| compound | system | theory | remark | result |
|---|---|---|---|---|
| Ge(111), with one H on each top Ge atom | etch step (*Ge)Si(OH)3 + HF(g) → *GeH + SiF(OH)3(g) (HF breaking the last Si-Ge back bond), 1.25 nm² cell | transition-state theory on HSE06-D3(BJ)//r2SCAN+rVV10 with a ωB97M-V cluster correction | r2SCAN+rVV10 missed its lab check on barriers | log10 of the reaction rate per free site in s⁻¹ from the gas phase at 1 Torr and 25 °C -18.7; log10 of the reaction rate per free site in s⁻¹ from the gas phase at 1 Torr and 250 °C -9.9; log10 of the reaction rate per free site in s⁻¹ from the gas phase at 1 Torr and 600 °C -5.2; base-10 logarithm of the first-order rate constant in s⁻¹ for reaction of the adsorbed reactant at 25 °C -15.4; base-10 logarithm of the first-order rate constant in s⁻¹ for reaction of the adsorbed reactant at 250 °C -3.6; base-10 logarithm of the first-order rate constant in s⁻¹ for reaction of the adsorbed reactant at 600 °C 2.7 |
| α-cristobalite SiO2(101) with 4.9 single silanols per nm² | reaction O-WF5* + BH3 → O-WHF4* + BH2F (ligand swap with a co-reactant; following O-H* + WF6 → O-WF5* + HF; the grafted W is bonded to one O of the surface), 1.63 nm² cell | transition-state theory on RPBE//r2SCAN+rVV10 | not checked against measurements; a higher saddle may lie on the way; a lower path may exist | log10 of the reaction rate per free site in s⁻¹ from the gas at 1 Torr and 100 °C -9.2; log10 of the reaction rate per free site in s⁻¹ from the gas at 1 Torr and 200 °C -7.0; log10 of the reaction rate per free site in s⁻¹ from the gas at 1 Torr and 300 °C -5.6; log10 of the reaction rate per free site in s⁻¹ from the gas at 1 Torr and 400 °C -4.5; log₁₀ of the first-order rate constant for reaction from the adsorbed state, in s⁻¹, at 100 °C -3.1; log₁₀ of the first-order rate constant for reaction from the adsorbed state, in s⁻¹, at 200 °C 0.2 |
| 4H-SiC(0001) with every top-layer Si capped by one OH | reaction O-H* + InMe3 → O-InMe2* + CH4 (first ligand exchange), cell area 0.98 nm² | transition-state theory on HSE06-D3(BJ)//r2SCAN+rVV10 with a ωB97M-V cluster correction | r2SCAN+rVV10 missed its lab check on barriers; on the hexagonally stacked one of this polytype's two terraces | log10 of the reaction rate per free site (s⁻¹) from the gas phase at 1 Torr and 100 °C 0.4; log10 of the reaction rate per free site (s⁻¹) from the gas phase at 1 Torr and 200 °C 0.2; log10 of the reaction rate per free site (s⁻¹) from the gas phase at 1 Torr and 300 °C 0.1; log10 of the reaction rate per free site (s⁻¹) from the gas phase at 1 Torr and 400 °C 0.0; log10 of the first-order rate constant in s⁻¹ for barrier crossing from the adsorbed state at 100 °C 5.0; log10 of the first-order rate constant in s⁻¹ for barrier crossing from the adsorbed state at 200 °C 6.5 |
| bare β-Ga2O3(010) | reaction H2 → H* + H* (dissociative adsorption), 1.37 nm² cell | transition-state theory on HSE06-D3(BJ)//r2SCAN+rVV10 | r2SCAN+rVV10 missed its lab check on barriers | log10 of the reaction rate per free site in s⁻¹ from the gas at 1 Torr and 100 °C 5.1; log10 of the reaction rate per free site in s⁻¹ from the gas at 1 Torr and 200 °C 4.7; log10 of the reaction rate per free site in s⁻¹ from the gas at 1 Torr and 300 °C 4.5; log10 of the reaction rate per free site in s⁻¹ from the gas at 1 Torr and 400 °C 4.3; log₁₀ of the first-order rate constant for reaction from the adsorbed state, in s⁻¹, at 100 °C 11.4; log₁₀ of the first-order rate constant for reaction from the adsorbed state, in s⁻¹, at 200 °C 11.5 |
| MgCl2(10-14) | ligand transfer Cl* + CF3COOH → CF3COO* + HCl, which hands CF3COO to a top Mg atom (originally bonded to 5 Cl), 1.56 nm² cell | transition-state theory on RPBE//r2SCAN+rVV10 | r2SCAN+rVV10 missed its lab check on barriers; a lower path may exist | log10 of the reaction rate per free site (s⁻¹) from the gas at 1 Torr and 150 °C -4.2; log10 of the reaction rate per free site (s⁻¹) from the gas at 1 Torr and 250 °C -3.5; log10 of the reaction rate per free site (s⁻¹) from the gas at 1 Torr and 350 °C -2.9; log10 of the first-order rate constant in s⁻¹ for reaction of the adsorbed reactant at 150 °C 4.0; log10 of the first-order rate constant in s⁻¹ for reaction of the adsorbed reactant at 250 °C 5.6; log10 of the first-order rate constant in s⁻¹ for reaction of the adsorbed reactant at 350 °C 6.7 |
| otherwise hydrogen-terminated diamond(110) | reaction H(g) + F* → HF(g) (abstraction by a radical) at a surface C atom, neighbouring C site occupied by H, cell area 1.07 nm² | transition-state theory on ωB97M-V//r2SCAN+rVV10 | r2SCAN+rVV10 missed its lab check on barriers | log10 of the reaction rate per free site in s⁻¹ from the gas at 1 Torr and 700 °C 0.4; log10 of the reaction rate per free site in s⁻¹ from the gas at 1 Torr and 900 °C 1.4; log10 of the reaction rate per free site in s⁻¹ from the gas at 1 Torr and 1100 °C 2.0 |
| amorphous HfF4 | ligand transfer F* + BBr3 → Br* + BFBr2, which hands Br to a top Hf atom (originally bonded to 6 F), 1.39 nm² supercell | transition-state theory on r2SCAN+rVV10 | this method missed its lab check on barriers; one site of one small amorphous model | log10 of the reaction rate per free site (s⁻¹) from the gas at 1 Torr and 150 °C 4.1; log10 of the reaction rate per free site (s⁻¹) from the gas at 1 Torr and 250 °C 3.4; log10 of the reaction rate per free site (s⁻¹) from the gas at 1 Torr and 350 °C 2.9 |
| hydroxylated α-Al2O3(0001), with 5.1 terminal OH and 5.1 bridging OH per nm² | reaction O-H* + GaMe3 → O-GaMe2* + CH4 (first ligand exchange), cell area 1.37 nm² | transition-state theory on HSE06-D3(BJ)//r2SCAN+rVV10 | r2SCAN+rVV10 missed its lab check on barriers | log10 of the reaction rate per free site (s⁻¹) from the gas phase at 1 Torr and 100 °C 1.6; log10 of the reaction rate per free site (s⁻¹) from the gas phase at 1 Torr and 200 °C 1.1; log10 of the reaction rate per free site (s⁻¹) from the gas phase at 1 Torr and 300 °C 0.8; log10 of the reaction rate per free site (s⁻¹) from the gas phase at 1 Torr and 400 °C 0.5; log10 of the first-order rate constant in s⁻¹ for barrier crossing from the adsorbed state at 100 °C 2.8; log10 of the first-order rate constant in s⁻¹ for barrier crossing from the adsorbed state at 200 °C 4.8 |
| clean Cu(110) slab | etch step CH3F(g) → CH3 (on 2 Cu) + F (on 2 Cu) (CH3F breaking its C-F bond), 1.08 nm² supercell | transition-state theory on r2SCAN+rVV10 | not checked against measurements; its electronic state is in doubt | log10 of the reaction rate per free site (s⁻¹) from the gas at 1 Torr and 25 °C -8.7; log10 of the reaction rate per free site (s⁻¹) from the gas at 1 Torr and 250 °C -3.3; log10 of the reaction rate per free site (s⁻¹) from the gas at 1 Torr and 600 °C -0.2; log10 of the first-order rate constant in s⁻¹ for reaction of the adsorbed reactant at 25 °C -4.2; log10 of the first-order rate constant in s⁻¹ for reaction of the adsorbed reactant at 250 °C 3.3; log10 of the first-order rate constant in s⁻¹ for reaction of the adsorbed reactant at 600 °C 7.4 |
| β-Si3N4(0001) with 6.0 NH2 and 6.0 NH per nm² | reaction N-Ta(NH2)(NMe2)3* + NH3 → N-Ta(NH2)2(NMe2)2* + HNMe2 (co-reactant's ligand exchange; following N-H* + Ta(NMe2)5 → N-Ta(NMe2)4* + HNMe2 and then N-Ta(NMe2)4* + NH3 → N-Ta(NH2)(NMe2)3* + HNMe2; the grafted Ta is bonded to one NH of the surface), 1.50 nm² cell | transition-state theory on HSE06-D3(BJ)//r2SCAN+rVV10 with a ωB97M-V cluster correction | r2SCAN+rVV10 missed its lab check on barriers | log10 of the reaction rate per free site (s⁻¹) from the gas phase at 1 Torr and 100 °C -4.0; log10 of the reaction rate per free site (s⁻¹) from the gas phase at 1 Torr and 200 °C -2.8; log10 of the reaction rate per free site (s⁻¹) from the gas phase at 1 Torr and 300 °C -2.0; log10 of the reaction rate per free site (s⁻¹) from the gas phase at 1 Torr and 400 °C -1.4; log10 of the first-order rate constant in s⁻¹ for barrier crossing from the adsorbed state at 100 °C 2.3; log10 of the first-order rate constant in s⁻¹ for barrier crossing from the adsorbed state at 200 °C 4.5 |
| bare GaAs(110) | reaction H2S → SH* + H* (dissociative adsorption), 1.35 nm² cell | transition-state theory on r2SCAN+rVV10 | this method missed its lab check on barriers | log10 of the reaction rate per free site in s⁻¹ from the gas at 1 Torr and 200 °C 1.0; log10 of the reaction rate per free site in s⁻¹ from the gas at 1 Torr and 300 °C 1.2; log10 of the reaction rate per free site in s⁻¹ from the gas at 1 Torr and 400 °C 1.4; log₁₀ of the first-order rate constant for reaction from the adsorbed state, in s⁻¹, at 100 °C 0.7; log₁₀ of the first-order rate constant for reaction from the adsorbed state, in s⁻¹, at 200 °C 3.3; log₁₀ of the first-order rate constant for reaction from the adsorbed state, in s⁻¹, at 300 °C 4.9 |
| clean Ni(100) slab | etch step SF6(g) → 2 F (each on 2 Ni) + SF4 (on 2 Ni), where the SF4 is held only through its F, with no bond from its S to the surface (SF6 breaking its S-F bond), 0.96 nm² supercell | transition-state theory on r2SCAN+rVV10 | not checked against measurements | log10 of the reaction rate per free site (s⁻¹) from the gas at 1 Torr and 25 °C 4.2; log10 of the reaction rate per free site (s⁻¹) from the gas at 1 Torr and 250 °C 4.2; log10 of the reaction rate per free site (s⁻¹) from the gas at 1 Torr and 600 °C 4.5; log10 of the first-order rate constant in s⁻¹ for reaction of the adsorbed reactant at 25 °C 10.4; log10 of the first-order rate constant in s⁻¹ for reaction of the adsorbed reactant at 250 °C 11.9 |